Calculated properties

With rev-vdW-DF2//r2SCAN+rVV10, we obtain for the reaction O-Ta(NtBu)(NMe2)2* + NH3 → O-Ta(NtBu)(NH2)(NMe2)* + HNMe2 (co-reactant's ligand exchange; following O-H* + Ta(NtBu)(NMe2)3 → O-Ta(NtBu)(NMe2)2* + HNMe2; the grafted Ta is bonded to one O of the surface) on α-cristobalite SiO2(101) slab with 4.9 single Si–OH groups per square nanometer of surface (A_cell = 1.63 nm²) (remark: not checked against measurements) an adsorption energy before reaction (negative if bound) of -0.65 eV, a reaction energy (from the separated reactants to the separated products) of 0.21 eV, a reaction energy (from the separated reactants to the separated products, at the best site found) of 0.13 eV, a reaction energy (from the separated reactants to the adsorbed products, before desorption) of -0.37 eV and a desorption energy of the gaseous product of 0.57 eV.